DFT results

According to DFT-r2SCAN, the HfPSe (100) surface [P4/nmm, tetragonal] has a workfunction of 4.58 eV. According to DFT-r2SCAN, the Sn₂Al₂Ba (001) surface [I4/mmm, tetragonal] has a workfunction of 1.80 eV. According to DFT-r2SCAN, the face-centered cubic Pa (111) surface has a workfunction of 3.29 eV. At the DFT-r2SCAN level, the CuAc (101) surface [Pnma, orthorhombic] shows a workfunction of 2.42 eV. At the DFT-r2SCAN level, the (110) surface of AcInSi [I41md] shows a workfunction of 3.43 eV. According to DFT-PBE, the Al₂Ba (211) surface [Fd3̄m, cubic] has a workfunction of 3.00 eV. According to r2SCAN+rVV10, the NiKGe (001) surface [P4/nmm, tetragonal] (no spin) has a workfunction of 1.85 eV. At the DFT-r2SCAN level, the PdSrAs (101̄2) surface [P6₃/mmc, hexagonal] shows a workfunction of 3.87 eV. According to r2SCAN+rVV10, the (11-2) surface of SrAuN [C2/m] has a workfunction of 3.20 eV. At the DFT-PBE level, the CoSc₂ (211) surface [I4/mcm, tetragonal] (no spin) shows a workfunction of 2.97 eV. At the DFT-PBE level, the La₂As (112) surface [I4/mmm, tetragonal] shows a workfunction of 2.78 eV. At the DFT-r2SCAN level, the SnAuNa (111) surface [Pnma, orthorhombic] shows a workfunction of 3.58 eV. According to DFT-r2SCAN, the (110) surface of B2 ScCu [Pm-3m] has a workfunction of 3.60 eV. According to r2SCAN+rVV10, the Pb₂Pd (311) surface [Fm3̄m, cubic] has a workfunction of 4.17 eV. At the DFT-r2SCAN level, the Pd₅Sr (112̄1) surface [P6/mmm, hexagonal] shows a workfunction of 4.21 eV. At the DFT-r2SCAN level, the (0001) surface of MgTiO2 [P63/mmc] shows a workfunction of 4.17 eV.